1. gas-phase reaction Mg(thd)2 → Mg(thd) + thd, thd: 2,2,6,6-tetramethyl-3,5-heptanedionato: ωB97M-V//PBE0-D3(BJ) (remark: not checked against measurements) bond dissociation enthalpy at 298 K 542.8 kJ/mol, ΔG (298 K, 1 bar) 473 kJ/mol, ΔG (500 K, 1 bar) 422 kJ/mol, ΔG (700 K, 1 bar) 372 kJ/mol
2. gas-phase reaction SOCl2 → SOCl + Cl: ωB97M-V//PBE0-D3(BJ) (remark: not checked against measurements) bond dissociation enthalpy at 298 K 213.4 kJ/mol, ΔG (298 K, 1 bar) 173 kJ/mol, ΔG (500 K, 1 bar) 145 kJ/mol, ΔG (700 K, 1 bar) 118 kJ/mol